Simulation summary

1. amorphous InGaZnO4, O atom (bonded to 3 Ga; 2.92 Å from the defect) at an O vacancy (charge 0; the missing O was bonded to 2 Ga and 1 Zn; nearest metals Ga at 2.3 Å, Zn at 2.7 Å, Ga at 3.1 Å, Ga at 3.2 Å and Zn at 3.5 Å): r2SCAN (remark: not checked against measurements; a learned potential made the glass; includes a lasting rearrangement of the glass; with the core hole its sign may differ) initial-state O 1s binding-energy shift (relative to its element's mean in the defect-free film) 0.69 eV, initial-state O 1s binding-energy shift (relative to the same atom without the defect) 0.56 eV